We ran DFT (r2SCAN) on PrSn3 (Pm-3m) and found that its superconducting gap with the 4f electrons treated as nonmagnetic is 1.3 meV, its spread in the superconducting gap Δ (no 4f moments) is 16 %, its λ_L (no 4f moments) is 41 nm, its superconducting coherence length without 4f magnetic moments is 71 nm, its Sommerfeld constant γ including the electron-phonon factor (1 + λ) is 12 mJ/(K² mol of formula units) and its spin-summed density of states at the Fermi energy is 0.56 per eV per atom.

We ran r²SCAN+rVV10 on AgCdGaTe3 (Cm, No. 8) and found that its Ag a-axis RMS displacement at 298 K is 0.177 Å, its root-mean-square displacement of silver atoms along b at 298 K is 0.192 Å, its Ag c-axis RMS displacement at 298 K is 0.178 Å, its Cd a-axis RMS displacement at 298 K is 0.158 Å, its root-mean-square displacement of cadmium atoms along b at 298 K is 0.165 Å and its Cd c-axis RMS displacement at 298 K is 0.155 Å.

We ran DFT (r2SCAN) on Cs2LiPO4 (Cmc21, No. 36) (300 K) and found that its lattice contribution to the thermal conductivity along a within one grain of size 100 nm is 1.5 W/(m·K), its intragranular κ_lat along the b axis (grain size 100 nm) is 0.54 W/(m·K) and its phonon thermal conductivity in the c direction inside one 100 nm grain is 0.89 W/(m·K).

We ran DFT (r2SCAN) on CuAl3As2Se2 (P-4m2) (at 300 K) and found that its median heat-carrier speed in the most thermally conductive direction is 2.0 km/s and its median relaxation time τ of the heat carriers in the direction of maximum thermal conductivity is 27 ps.

When cobalt(II) iodate (Co(IO3)2) (P21, No. 4) is calculated with DFT (r2SCAN), the phonon contribution to the Helmholtz free energy (T = 50 K) is 62 meV atom⁻¹, the phonon contribution to the Helmholtz free energy (T = 100 K) is 59 meV atom⁻¹, the phonon contribution to the Helmholtz free energy (T = 200 K) is 47 meV atom⁻¹, the phonon contribution to the Helmholtz free energy (T = 298 K) is 27 meV atom⁻¹, the phonon contribution to the Helmholtz free energy (T = 600 K) is -72 meV atom⁻¹ and the phonon contribution to the Helmholtz free energy (T = 1000 K) is -259 meV atom⁻¹.

When Na2ZnGe2Se6 (I4/mcm, No. 140) (300 K) is calculated with r²SCAN+rVV10, the percentage ratio of third-order to harmonic forces under classical thermal sampling is 19, the % of heat-carrying phonon scattering from 4ph processes is 28 and the percentage contribution of tunneling to thermal conductivity is 19.

We ran r²SCAN+SOC on electrons in GaAlSb2 (I-42d, No. 122) (remark: The undoped crystal's own electrons and holes change the coefficient by 10 μV/K or more up to 10¹⁸ per cm³ at 900 K, and the second set's often at heavier doping and lower temperature too. Those values hang on the gap, and on giving electrons and holes the same relaxation time. r2SCAN usually makes a gap too narrow. HSE06 gives these bands a gap of 1.23 eV) and found that its thermoelectric power at 600 K and a carrier density of 1e+18 cm⁻³ is -585 μV K⁻¹, its thermoelectric power at 600 K and a carrier density of 1e+19 cm⁻³ is -389 μV K⁻¹, its thermoelectric power at 600 K and a carrier density of 1e+20 cm⁻³ is -212 μV K⁻¹ and its thermoelectric power at 600 K and a carrier density of 1e+21 cm⁻³ is -87 μV K⁻¹.

When MAX-phase chromium aluminum carbide is calculated with DFT (r2SCAN), the (s11 + s12) at T = 0 K is 2.84 1/TPa, the s13(0 K) is -0.64 1/TPa and the s33(0 K) is 3.32 1/TPa.